{"formula": "rhombohedral LaCo2Cu", "sg": "No. 166", "xc": "r²SCAN", "interband imaginary permittivity ε″ at 3 eV": 12, "interband imaginary permittivity ε″ at 5 eV": 5.9}
{"formula": "rhombohedral Hf3Rh4", "sg": "No. 148", "xc": "r²SCAN", "wavelength of the reflectance dip [nm]": 440, "reflectivity at the bottom of the spectral dip [%]": 44}
{"formula": "hexagonal BaAuGe", "sg": "No. 187", "xc": "r²SCAN", "dNN(Au–Ge) [Å]": 2.58, "dNN(Ba–Au) [Å]": 3.56}
{"formula": "Mg4Au3Ga", "sg": "P4/mmm", "xc": "r²SCAN", "mean Bader charge on magnesium atoms [e]": 1.61, "mean Bader charge on gold atoms [e]": -1.71, "mean Bader charge on gallium atoms [e]": -1.29}
{"formula": "orthorhombic YPdAl4", "sg": "No. 63", "xc": "r²SCAN", "volume-specific absorption cross-section σ_abs/V of a small sphere in H₂O (400–700 nm) [μm²/μm³]": 12, "volume-specific absorption cross-section σ_abs/V of a small sphere in H₂O (700–1350 nm) [μm²/μm³]": 4.5}
{"formula": "tetragonal Cr2NiRu", "sg": "No. 123", "xc": "r²SCAN", "average Bader volume per Cr atom [Å^3]": 10.3, "average Bader volume per Ni atom [Å^3]": 12.5, "average Bader volume per Ru atom [Å^3]": 16.4}
{"formula": "tetragonal ErRh2Si2", "sg": "No. 139", "xc": "r²SCAN", "Er 5d electron count per atom (filled states)": 2.1, "EF-referenced center of mass of the occupied Er 5d partial DOS [eV]": -3.08, "Rh 4d electron count per atom (filled states)": 8.4, "EF-referenced center of mass of the occupied Rh 4d partial DOS [eV]": -3.51, "Si 3p electron count per atom (filled states)": 2.8, "EF-referenced center of mass of the occupied Si 3p partial DOS [eV]": -4.13}
{"formula": "tetragonal Mg4PtAu3", "sg": "No. 123", "xc": "r²SCAN", "CIE L*": 93, "a*": 0.00, "b*": 2, "CIELAB chroma": 2}
{"formula": "monoclinic CrNiPd3", "sg": "No. 15", "xc": "r²SCAN", "Cr 3d electron count per atom (filled states)": 4.9, "EF-referenced center of mass of the occupied Cr 3d partial DOS [eV]": -1.87, "Ni 3d electron count per atom (filled states)": 8.7, "EF-referenced center of mass of the occupied Ni 3d partial DOS [eV]": -1.97, "Pd 4d electron count per atom (filled states)": 9.3, "EF-referenced center of mass of the occupied Pd 4d partial DOS [eV]": -3.01}
{"formula": "triclinic C14H16CuN4O5", "sg": "No. 2", "xc": "r2SCAN+rVV10", "computed lowest direct bandgap [eV]": 1.45}
{"formula": "orthorhombic Sc3Fe2Si3", "sg": "No. 63", "xc": "r²SCAN", "C44 [GPa]": 79.8, "C55 [GPa]": 87.3, "C66 [GPa]": 105}
{"formula": "triclinic C22H20F12HgN4P2", "sg": "No. 2", "xc": "HSE", "computed lowest direct bandgap [eV]": 4.77, "computed band gap including spin-orbit coupling [eV]": 4.69, "computed direct gap Eg,dir with spin-orbit coupling included [eV]": 4.71}
{"formula": "orthorhombic K2BrClF8", "sg": "No. 71", "xc": "r²SCAN", "zz component of the K electric-field-gradient tensor in its principal axis system [×10²¹ V/m²]": -0.99, "(Vxx − Vyy)/Vzz at the K site": 0.19, "unsigned quadrupole coupling constant (QCC) of K [MHz]": 1.44, "maximum potassium nuclear quadrupole resonance (NQR) frequency [MHz]": 0.726, "zz component of the Br electric-field-gradient tensor in its principal axis system [×10²¹ V/m²]": -157, "(Vxx − Vyy)/Vzz at the Br site": 0.01}
{"formula": "CoNi2Pt", "sg": "Cm", "xc": "r²SCAN", "ρλ figure of merit along the worst transport axis [×10⁻¹⁶ Ω m²]": 10.7, "charge-current spin polarization Pj [%]": 50}
{"formula": "AuInSn", "sg": "P42/mmc", "xc": "r²SCAN", "unscreened Drude plasma frequency ħω_p [eV]": 6.60, "smallest principal value of unscreened ħω_p [eV]": 6.21, "lowest plasmon energy ħω_pl [eV]": 12.57, "LSPR quality factor −ε′/ε″ (λ = 633 nm)": 0.74, "absorptance averaged over the solar spectrum in the opaque limit [%]": 25, "T_vis of a 10 nm film [%]": 17}
{"formula": "rhombohedral Rb3TaPoSe3", "sg": "No. 160", "xc": "r2SCAN+rVV10", "zz component of the Rb electric-field-gradient tensor in its principal axis system [×10²¹ V/m²]": -4.54, "(Vxx − Vyy)/Vzz at the Rb site": 0.24, "unsigned quadrupole coupling constant (QCC) of Rb [MHz]": 14.6, "maximum rubidium nuclear quadrupole resonance (NQR) frequency [MHz]": 7.39, "zz component of the Ta electric-field-gradient tensor in its principal axis system [×10²¹ V/m²]": 7.62, "(Vxx − Vyy)/Vzz at the Ta site": 0.00}